Ti3LiO4 [Pm-3m, no. 221]
functional: r²SCAN
degree of current spin polarization (negative when minority-spin dominated): 5 %
minimum plasma energy ħω_p over all directions: 5.35 eV
largest principal plasma frequency: 5.35 eV
resistivity × mean free path (ρλ): 8.2 10⁻¹⁶ Ω m²
ρλ along the best axis: 8.2 10⁻¹⁶ Ω m²
resistivity–mean free path product along the least favorable axis: 8.2 10⁻¹⁶ Ω m²

barium monoferrite (Fe2BaS4)
functional: HSE
calculated energy gap: 2.31 eV